* B19′ NiTi: PBEsol+DMFT largest lasting moment of a d shell in the paramagnet 0.097 μB, largest instantaneous moment of a d shell 1.630 μB, mass enhancement of the quasiparticles 1.211
* Ni2Ag2SnSb (P4mm, no. 99), in the Ag2Au2SnSb lattice: PBEsol+DMFT largest lasting moment of a d shell in the paramagnet 0.259 μB, largest instantaneous moment of a d shell 0.999 μB, mass enhancement of the quasiparticles 1.741
* NiCoS2 (P-4m2, no. 115): PBEsol+DMFT largest lasting moment of a d shell in the paramagnet 0.514 μB, largest instantaneous moment of a d shell 1.617 μB, mass enhancement of the quasiparticles 1.533
* NbAl (C2/m): PBEsol+DMFT largest lasting moment of a d shell in the paramagnet 0.108 μB, largest instantaneous moment of a d shell 1.719 μB, mass enhancement of the quasiparticles 1.100
* ordered Hf1.5Zr0.5NbN3 (P-6m2, no. 187): PBEsol+DMFT largest lasting moment of a d shell in the paramagnet 0.000 μB, largest instantaneous moment of a d shell 1.576 μB, mass enhancement of the quasiparticles 1.018
* Co2AuIn (P4/mmm, no. 123): PBEsol+DMFT largest lasting moment of a d shell in the paramagnet 1.053 μB, largest instantaneous moment of a d shell 1.625 μB, mass enhancement of the quasiparticles 3.346
* MnCo2Pb3 (Cmmm, no. 65), in the MnCo2Sn3 lattice: PBEsol+DMFT largest lasting moment of a d shell in the paramagnet 3.017 μB, largest instantaneous moment of a d shell 3.253 μB
* LiLaCoCu (C2, no. 5): PBEsol+DMFT largest lasting moment of a d shell in the paramagnet 0.240 μB, largest instantaneous moment of a d shell 1.422 μB, mass enhancement of the quasiparticles 1.345